interstitial H in amorphous In-Hf oxide (In:Hf = 5:1), charge -1, with H bonded to In at 1.80 Å, In at 1.88 Å, In at 2.20 Å, and 2.19 Å from the nearest O | DFT-r2SCAN (remark: a learned potential made the glass; this method's wavenumbers just missed their lab check) | highest harmonic vibrational frequency of H 1752 cm-1 | Q_B(H) -0.44 e
interstitial H in amorphous In-Al-Zn oxide (In:Al:Zn = 3:1:2), charge -1, with H bonded to In at 1.75 Å, In at 1.98 Å, and 2.43 Å from the nearest O | DFT-r2SCAN (remark: a learned potential made the glass; this method's wavenumbers just missed their lab check) | highest harmonic vibrational frequency of H 1811 cm-1 | Q_B(H) -0.42 e
single H trapped at an O vacancy in amorphous In–Sn–O with an In:Sn cation ratio of 5:1, charge +1, with H bonded to In at 1.82 Å, Sn at 2.06 Å, In at 2.24 Å, and 2.49 Å from the nearest O | DFT-r2SCAN (remark: a learned potential made the glass; this method's wavenumbers just missed their lab check) | highest harmonic vibrational frequency of H 1571 cm-1 | Q_B(H) -0.46 e
interstitial hydrogen in amorphous indium silicon oxide (In:Si = 14:1), In-bound H in charge state -1, bond length 1.75 Å, min. H···O separation 2.49 Å | DFT-r2SCAN (remark: a learned potential made the glass; this method's wavenumbers just missed their lab check) | highest harmonic vibrational frequency of H 1637 cm-1 | Q_B(H) -0.38 e
interstitial hydrogen in amorphous indium magnesium oxide (In:Mg = 5:1), H bound to In/Mg at 1.77/2.36 Å, q = -1, no O closer to H than the one at 2.40 Å | DFT-r2SCAN (remark: a learned potential made the glass; this method's wavenumbers just missed their lab check) | highest harmonic vibrational frequency of H 1672 cm-1 | Q_B(H) -0.45 e
an O vacancy holding one H in amorphous SnO2, charge +1, with H bonded to Sn at 1.73 Å, Sn at 2.27 Å, and 2.47 Å from the nearest O | DFT-r2SCAN (remark: a learned potential made the glass; this method's wavenumbers just missed their lab check) | highest harmonic vibrational frequency of H 1798 cm-1 | Q_B(H) -0.36 e
interstitial H in amorphous In-Nb oxide (In:Nb = 5:1), charge -1, with H bonded to In at 1.86 Å, In at 1.97 Å, and 2.48 Å from the nearest O | DFT-r2SCAN (remark: a learned potential made the glass; this method's wavenumbers just missed their lab check) | highest harmonic vibrational frequency of H 1467 cm-1 | Q_B(H) -0.45 e
single H trapped at an O vacancy in amorphous In–W–O with an In:W cation ratio of 5:1, q = +1, H–In = 1.90 and 1.93 Å, nearest O at 2.47 Å from H | DFT-r2SCAN (remark: a learned potential made the glass; this method's wavenumbers just missed their lab check) | highest harmonic vibrational frequency of H 1440 cm-1 | Q_B(H) -0.46 e
interstitial hydrogen in amorphous indium lanthanum oxide (In:La = 5:1), -1 charge state, H coordinated to two In (1.86, 2.24 Å) and one La (2.54 Å), nearest O 2.62 Å from H | DFT-r2SCAN (remark: a learned potential made the glass; this method's wavenumbers just missed their lab check) | highest harmonic vibrational frequency of H 1398 cm-1 | Q_B(H) -0.50 e
H_O (one H on an O site) in amorphous In-Sn-Zn oxide with In:Sn:Zn = 4:1:1, charge -1, with H bonded to In at 1.80 Å, Zn at 2.04 Å, In at 2.30 Å, and 2.39 Å from the nearest O | DFT-r2SCAN (remark: a learned potential made the glass; this method's wavenumbers just missed their lab check) | highest harmonic vibrational frequency of H 1558 cm-1 | Q_B(H) -0.45 e
H_O (one H on an O site) in amorphous In-Ga-Mg oxide with In:Ga:Mg = 1:1:1, H bound to Ga/Mg at 1.57/2.41 Å, q = -1, no O closer to H than the one at 2.58 Å | DFT-r2SCAN (remark: a learned potential made the glass; this method's wavenumbers just missed their lab check) | highest harmonic vibrational frequency of H 1857 cm-1 | Q_B(H) -0.48 e
interstitial hydrogen in amorphous indium scandium oxide (In:Sc = 5:1), In-bound H in charge state -1, bond length 1.79 Å, min. H···O separation 2.33 Å | DFT-r2SCAN (remark: a learned potential made the glass; this method's wavenumbers just missed their lab check) | highest harmonic vibrational frequency of H 1582 cm-1 | Q_B(H) -0.44 e
H_O (one H on an O site) in amorphous In-Ga-Sn oxide with In:Ga:Sn = 1:1:1, charge +1, with H bonded to Ga at 1.64 Å, In at 2.30 Å, Sn at 2.32 Å, and 2.40 Å from the nearest O | DFT-r2SCAN (remark: a learned potential made the glass; this method's wavenumbers just missed their lab check) | highest harmonic vibrational frequency of H 1643 cm-1 | Q_B(H) -0.50 e
interstitial hydrogen in amorphous indium yttrium oxide (In:Y = 5:1), q = -1, H–In = 1.91 and 1.98 Å, nearest O at 2.41 Å from H | DFT-r2SCAN (remark: a learned potential made the glass; this method's wavenumbers just missed their lab check) | highest harmonic vibrational frequency of H 1252 cm-1 | Q_B(H) -0.47 e
H_O (one H on an O site) in amorphous In-Ga-Sn oxide with In:Ga:Sn = 4:1:1, H bound to Sn/In at 1.75/1.98 Å, q = -1, no O closer to H than the one at 2.48 Å | DFT-r2SCAN (remark: a learned potential made the glass; this method's wavenumbers just missed their lab check) | highest harmonic vibrational frequency of H 1822 cm-1 | Q_B(H) -0.46 e